First-principles data

Calculations on a tin–lutetium defect pair (Sn_Hf–Lu_Hf) in monoclinic HfO2 (in its lowest form at each charge) with DD-r2SCAN (remark: not checked against measurements) yield a P_min (q = -1, EF at VBM), lowest principal value of the elastic dipole tensor Pij (P > 0 for expansion) of 3.1 eV, an intermediate principal value of the force dipole tensor (elastic dipole, positive for dilation of the crystal) in the -1 charge state, EF at the valence band top of 6.6 eV and a largest principal elastic dipole component, q = -1, Fermi level referenced to and set at the VBM (positive sign for lattice dilation) of 13.6 eV.

Calculations on the etch step (*Si)SiBr3 + Br(g) → *Si• + SiBr4(g) (Br• breaking the last Si-Si back bond; once the site has reacted with 2 HBr) on Si(100)-(2×1):H with one H on each dimer atom (1.18 nm² cell) with HSE06-D3(BJ)//r2SCAN+rVV10 (remark: not checked against measurements; the path was followed in a higher electronic state; without the halogen atom's spin-orbit coupling) yield a reaction energy from the separated reactants to the adsorbed products, before desorption of -1.85 eV.

With RPBE//rev-vdW-DF2, we obtain for TiF4 adsorbed on Al-terminated γ-TiAl(110) precovered with 17.5 F per nm² (1.37 nm² cell) (remark: the same calculation in rev-vdW-DF2 missed its lab check on clean surfaces; the surface itself rearranges; the layer rearranges into a lower form than its reference; an adsorbed state may be short-lived; the layer has a lower arrangement that the search missed; the search may have missed a lower arrangement of the layer; may include a further rebuilding of the surface; it binds differently on the clean surface) a weakening of adsorption relative to the clean surface (positive if weaker) of 1.65 eV.

Calculations on a C atom (in C12H31GaN3; bonded to 3 H and C; C-C 1.51 Å) of reacted Ga(NEt2)3 (turned into C12H31GaN3 (with H from the slab, on O)) on (101) surface of α-cristobalite SiO2 with a single-silanol density of 4.9 nm⁻² (coverage 0.61 per nm²) with PBEsol ΔSCF on r2SCAN+rVV10 geometries (remark: its lab check passed, but had no case like this; other products may be lower) yield a C 1s binding energy (referenced to the vacuum level of the adsorbate-free surface, calibrated to one measured line) of 291.10 eV.

Calculations on the reaction Zr(CH3O)* + H* → Zr* + CH3OH* on Si-terminated ZrSi2(021) (axes c < a < b) with harmonic transition-state theory on r2SCAN+rVV10//rev-vdW-DF2 (remark: the same calculation in rev-vdW-DF2 missed its lab check on barriers; the path's real top is probably higher; only an estimate, as no saddle converged) yield a log10 of the site-normalized forward rate constant in s⁻¹ at unit coverages, 200 °C of -13.3, a log10 of the site-normalized forward rate constant in s⁻¹ at unit coverages, 300 °C of -8.5, a log10 of the site-normalized forward rate constant in s⁻¹ at unit coverages, 400 °C of -5.2 and a log10(k_rev/s⁻¹) at 300 °C, per site at unit coverages of 11.0.

With r2SCAN+rVV10, we obtain for tetragonal P42/nmc HfO2 with Na substituting 6.25% of the cation sites and charge-compensating vacancies on 4.69% of the O sites (stress-free, one quasi-random Hf30Na2O61 cell) (remark: the tetragonal cell is distorted, and is tetragonal only on average) a volume/cation of 33.02 Å³.

Calculations on the gas-phase protolysis GeH4 + CH3SH → GeH3SCH3 + H2 with transition-state theory with Eckart tunneling on r2SCAN-D4//ωB97X-D3(BJ) (remark: the same calculation in ωB97M-V missed its lab check on rates) yield a log₁₀ of the second-order rate constant (cm³ molecule⁻¹ s⁻¹) in the infinite-pressure limit at 100 °C of -38.4, a log₁₀ of the second-order rate constant (cm³ molecule⁻¹ s⁻¹) in the infinite-pressure limit at 200 °C of -33.3, a log₁₀ of the second-order rate constant (cm³ molecule⁻¹ s⁻¹) in the infinite-pressure limit at 300 °C of -29.7 and a log₁₀ of the second-order rate constant (cm³ molecule⁻¹ s⁻¹) in the infinite-pressure limit at 400 °C of -27.1.

With r²SCAN, we obtain for manganese on Al sites in the RuAl(110) / N-terminated TiN(111) coincidence interface (one solute atom per 1.64 nm², matched at 13:21 surface cells, rotated by 11.3°, TiN strained by 1.7% and -1.2%) (remark: this method missed its lab check; an idealized interface, with no sites tried inside the TiN; the host has moments that may be an artifact) a Rice-Wang embrittlement energy per solute atom, signed negative for embrittlers and positive for cohesion enhancers, solute ending up on the TiN fracture surface of 0.64 eV and a change in Griffith work of interfacial separation due to the solute, per unit area, solute on the TiN free surface after cleavage of 0.06 J/m².

With r²SCAN, we obtain for a zinc–chlorine defect pair (Zn_Al–Cl_O) in α-Al2O3 in R-3c (charge 0) a Bader charge on a single Al atom at 3.1 Å from the defect centre of 2.50 e, an O Bader charge (mean of 2 atoms, 3.4 Å from defect centre) of -1.67 e, a Bader charge on a single Al atom at 3.4 Å from the defect centre of 2.52 e, a Bader charge on a single O atom at 3.7 Å from the defect centre of -1.68 e, a Bader charge on a single Al atom at 3.9 Å from the defect centre of 2.52 e and a Bader charge on a single O atom at 3.9 Å from the defect centre of -1.68 e.

With harmonic transition-state theory on RPBE//rev-vdW-DF2, we obtain for the reaction Co(CH2CHCH2)(CO)3* → Co(CH2CHCH2)(CO)2* + CO* on the Co/Si termination of CoSi(100) precovered by I at 5.1 per nm² (1.56 nm² cell) (remark: may be too fast, as any rise to the separated fragments isn't counted; the reactant is unbound in this method, so this means little) a log10 of the rate constant of the forward reaction in s⁻¹ at 200 °C of -27.9, a log10 of the rate constant of the forward reaction in s⁻¹ at 300 °C of -21.2 and a log10 of the rate constant of the forward reaction in s⁻¹ at 400 °C of -16.5.

Calculations on Mo(C6H6) adsorbed on Mo(110) precovered with 11.4 O per nm² (1.75 nm² cell) with r2SCAN+rVV10//rev-vdW-DF2 (remark: the same calculation in rev-vdW-DF2 missed its lab check on clean surfaces; the layer rearranges into a higher form than its reference, and a lower one may exist; the layer has a lower arrangement that the search missed) yield a formation energy referenced to solid Mo and gas-phase CH4 and H2 of 6.78 eV.

With r2SCAN on HSE06 geometries, we obtain for a technetium-on-zinc substitution in wurtzite zinc oxide (charge +3, spin 1, about C3v symmetry, nucleus: O with 1 Tc at 1.83 Å and 3 Zn at 2.13 to 2.24 Å, 1.83 Å from the atom with the most spin, mean of 3 alike) an eQV_zz/h at the ¹⁷O nucleus of 3.96 MHz and a N↑ − N↓ in the atom's Voronoi cell of 0.088 electrons.

With LAK + defect scattering theory, we obtain for a vacancy–oxygen defect pair (Vac_Re–O_i) in Al6Re in Cmcm (remark: not checked against measurements; only the initial slope, as a whole at.% may add far less; probably only metastable against splitting into two defects) a direction-averaged residual resistivity per atomic percent in the dilute limit of 136 μΩ cm per at.%.

With r2SCAN ΔSCF, we obtain for a silicon–beryllium defect pair (Si_Al–Be_Al) in zinc blende AlAs in F-43m (charge 0, atom: Be with 4 As at 2.29 to 2.35 Å, part of the defect) (remark: such values missed their lab check, which had only other elements; one k-point can split like atoms by about 0.3 eV; functionals differ on Be's initial-state shifts; less sure, as charge may have moved towards the hole) a final-state component of the Be 1s CLS (vs. Be_Al with q = -1) of 0.01 eV.

With PBEsol on r2SCAN geometries, we obtain for an extra Zr atom in hydrogenated amorphous silicon nitride (SiN:H) with 20% H (Fermi level at mid-gap) (remark: not checked against measurements; the glass is a bond-switching model; no lower charge was tried; the guest binds to a flaw of the glass in some cells) a q of the most stable charge state of 0.00 e.

Calculations on the reaction cyclo[CH2CHCHCHCHCH]* → C6H6* + H* on Si/Ti-terminated Ti5Si3(0001) with r2SCAN+rVV10//rev-vdW-DF2 (remark: not checked against measurements; run without spin, with rev-vdW-DF2's change with spin added; the program warned about an electronic state) yield a reaction energy E_rxn, non-interacting separate adsorbates of -1.35 eV.